Simulation summary

ordered Ge0.25Si0.75 (P3m1, No. 156)
functional: DFT (LDA)
lowest optical phonon frequency at Γ (imaginary shown as negative): 82.22 cm⁻¹

rutile SnO2 (P42/mnm), at 8 GPa
functional: DFT-PBE
lowest optical phonon frequency at Γ (imaginary shown as negative): -55.12 cm⁻¹

Sc6GaTe2 (scandium gallium telluride) (P-62m, No. 189)
functional: SevenNet-l3i5 (machine-learned potential)
lowest optical phonon frequency at Γ (imaginary shown as negative): 60.29 cm⁻¹

Cd3ZnS4 (P-43m), at 3 GPa
functional: DFT (LDA)
lowest optical phonon frequency at Γ (imaginary shown as negative): 48.25 cm⁻¹

tungsten ditelluride (WTe2), 2D sheet
functional: PET-MAD-S 1.6 (machine-learned potential)
lowest optical phonon frequency at Γ (imaginary shown as negative): 110.0 cm⁻¹

CdAl2HfO6 (cadmium aluminum hafnium oxide) (P-3m1, No. 164), +3% biaxial strain in the (0001) plane
functional: DFT-PBE
lowest optical phonon frequency at Γ (imaginary shown as negative): 74.03 cm⁻¹
average high-frequency dielectric constant: 4.279

intermetallic MgAuZn2 (Fm-3m, No. 225)
functional: DFT-PBEsol
lowest optical phonon frequency at Γ (imaginary shown as negative): 112.5 cm⁻¹

MnRuCo2Ge2 (P-3m1)
functional: PET-OMat-S (machine-learned potential)
lowest optical phonon frequency at Γ (imaginary shown as negative): 152.9 cm⁻¹